Calculated properties

r2SCAN run on trigonal Ga2AlPAs2 (P3m1) finished: E_form = -0.54 eV atom⁻¹
r²SCAN+SOC run on cubic Mg4La4Li3CdIn4 (P-43m) finished: E_form = -0.40 eV atom⁻¹
LDA run on tetragonal Hf2RuGe2 (P4/mbm) finished: E_form = -0.73 eV atom⁻¹
r2SCAN run on rhombohedral Au2AgSn4 (R-3m) finished: E_form = -0.04 eV atom⁻¹
PBE+U run on orthorhombic Gd3AlP3 (Cmce) finished: E_form = -1.07 eV atom⁻¹
mBEEF run on AuCuS (Cmcm) (remark: doubtful: it includes the strain energy of another functional's geometry) finished: E_form = -0.11 eV atom⁻¹
PBEsol run on monoclinic Ca2Cu3PdGe2P2 (C2) finished: E_form = -0.62 eV atom⁻¹
SCAN run on hexagonal KCdCO3H (P-6m2) finished: E_form = -1.35 eV atom⁻¹